First-principles data

When Bi12PoO20 (space group I23) is calculated with r²SCAN, averaged at 300 K, the average effective mass of holes is 22.60 m₀.
We ran r²SCAN+rVV10, averaged at 300 K on CsHg2I5 (space group I4/mcm) and found that its average effective mass of holes is 2.24 m₀.
When CsLiMnS2 (space group I-4m2) is calculated with r²SCAN, averaged at 300 K, the average effective mass of holes is 1.38 m₀.
When KCdSb (space group Pnma) is calculated with r²SCAN+rVV10, averaged at 300 K, the average effective mass of holes is 0.68 m₀.
We ran a calculation of effective masses (r²SCAN on HSE06's structure, without spin-orbit coupling) on Cu2HgSiS4 (space group Pmn21) and found that its average effective mass of holes is 1.19 m₀, its conduction-band density of states effective mass is 0.22 m₀, its electron effective mass in the lightest direction is 0.18 m₀, its largest principal value of the conduction-band effective mass tensor is 0.33 m₀, its splitting between the lowest and next conduction bands at the conduction band minimum is 0.61 eV and its hole DOS mass is 1.43 m₀.
When Ba4CdZnAs4 (space group I222) is calculated with r²SCAN+rVV10, averaged at 300 K, the average effective mass of holes is 0.67 m₀.
When Ca2NbN3 (space group P-1) is calculated with r²SCAN, averaged at 300 K, the average effective mass of holes is 0.87 m₀.
When Si2O3 (silicon sesquioxide) (space group R-3c) is calculated with r²SCAN, averaged at 300 K, the average effective mass of holes is 0.60 m₀.